Calculated properties

formula	space group	case	method	remark	EA [eV]	lab value
sodium cadmium vanadium oxide NaCdVO4	Cmcm, orthorhombic	(010) slab, outermost layer 2 O, subsurface Na, from the bulk band edges	r²SCAN	-	3.90	-
CdSiN2	I-42d, tetragonal	(102) slab, outermost layer N, subsurface Cd2Si2N2, from the bulk band edges	r²SCAN	-	3.85	-
ZrCaGeO5	P-1, triclinic	(100) slab, outermost layer Ca, subsurface O, from the bulk band edges	HSE06	-	-0.24	-
strontium gallium oxide SrGa2O4	P21/c, monoclinic	(001) slab, outermost layer 3 O, subsurface O, from the bulk band edges	HSE06	-	2.55	-
KH2PO4	Fdd2, orthorhombic	(110) slab, outermost layer H, subsurface HO2, from the bulk band edges	HSE06	-	0.55	-
Ag2S2O7	P-1, triclinic	(010) slab, outermost layer O, subsurface O, from the bulk band edges	r²SCAN	-	4.29	-
CuAgPO4	Pbca, orthorhombic	(001) slab, outermost layer Cu, subsurface 2 O, from the bulk band edges	HSE06	-	4.53	-
Ba2GeSe4	P21/m, monoclinic	(001) slab, outermost layer Ba, subsurface Se, from the bulk band edges	r2SCAN+rVV10	-	2.40	-
8H-SiC	P63mc, hexagonal	(11-20) slab, outermost layer SiC, subsurface SiC, from the bulk band edges	r²SCAN	-	4.01	SiC (4H, P63mc): electron affinity 3.55 eV
BaPdTe	P63/mmc	(0001) surface, ending in half a plane of Ba over PdTe, from the bulk band edges	r2SCAN+rVV10	The ionisation energy lies outside the usual range, so it may be wrong	1.28	-
gallium aluminum phosphide GaAl3P4	P-43m, cubic	(100) slab, outermost layer Ga (out of GaAl), subsurface 2 P, from the bulk band edges	HSE06	-	3.41	-
Mg2Te3O8	C2/c, monoclinic	(100) slab, outermost layer O, subsurface Te, from the bulk band edges	HSE06	-	1.92	-
chalcopyrite BeSiAs2	I-42d, tetragonal	(110) slab, outermost layer BeSiAs2, subsurface BeSiAs2, from the bulk band edges	HSE06	-	3.90	-
cadmium zinc selenide CdZn3Se4	P-4m2, tetragonal	(100) slab, outermost layer CdZnSe2, subsurface Zn2Se2, from the bulk band edges	r2SCAN+rVV10	-	4.35	-
nickel scandium bromide NiSc7Br12	R-3, rhombohedral	(11-20) slab, outermost layer Br, subsurface Br, Br and Sc, from the bulk band edges	r2SCAN+rVV10	-	3.73	-
CrBaP2O7	P-1, triclinic	(011) slab, outermost layer O, subsurface O and Ba, from the bulk band edges	HSE06	-	0.68	-
intermetallic LiSrBi	Pnma, orthorhombic	(001) slab, outermost layer Li, subsurface Bi, from the bulk band edges	r2SCAN+rVV10	-	1.91	-
C12H12HoNaO12	C2221	(110) surface, ending in 2 H (out of H2O) over O (out of H2O) and H, from the bulk band edges	r2SCAN+rVV10	4f levels left out	3.57	-
CuAg2PSe4	I-4, tetragonal	(110) slab, outermost layer Se, subsurface AgP, from the bulk band edges	r²SCAN	-	5.20	-
C5A3 (Al6Ca5O14)	-	(100) slab, outermost layer 2 O, subsurface CaAl, from the bulk band edges	r²SCAN	-	0.51	-
Ba3Si2As4	C2/c, monoclinic	(010) slab, outermost layer Ba, subsurface Ba and 2 As, from the bulk band edges	HSE06	-	2.21	-
Tm(SeO3)Cl	Pnma	(001) surface, ending in Cl over O, from the bulk band edges	HSE06	4f levels left out	2.50	-
zinc beryllium selenide ZnBeSe2	Pna21, orthorhombic	(010) slab, outermost layer Se, subsurface ZnBe, pattern: 1 of 2 that end so, from the bulk band edges	HSE06	-	2.66	-
ZnH2Se2O8	P21/c, monoclinic	(011) slab, outermost layer O (out of H2O), subsurface O, Se, 2 H (out of H2O) and 2 O, from the bulk band edges	HSE06	-	4.73	-
strontium rhodium oxide Sr4RhO6	R-3c, rhombohedral	(02-21) slab, outermost layer O (out of Sr2O2), subsurface Sr2Rh, from the bulk band edges	r²SCAN	-	2.99	-
Ag3SbS4	Pmn21	(100) surface, ending in AgS over AgSbS2, from the bulk band edges	HSE06	-	5.03	-
indium chromium fluoride InCrF6	R-3, rhombohedral	(11-20) slab, outermost layer F, subsurface F and F, from the bulk band edges	HSE06	-	5.21	-
Sr5Co2N4	P4/ncc	(100) surface, ending in half a plane of Sr over SrN, from the bulk band edges	HSE06	-	2.14	-
In2CuAsTe2	I-4m2, tetragonal	(116) slab, outermost layer Te, subsurface CuIn2As, from the bulk band edges	r2SCAN+rVV10	-	4.63	-
PtGaTaO6	P42nm	(100) surface, ending in 3 O over PtGaTa, from the bulk band edges	r²SCAN	-	6.18	-
barium copper oxide BaCu2O3	Cmmm, orthorhombic	(111) slab, outermost layer O, subsurface Cu, from the bulk band edges	HSE06	-	2.02	-
PbSnTe2	R3m	(01-18) surface, ending in Te over Pb, from the bulk band edges	r2SCAN+rVV10	-	4.16	-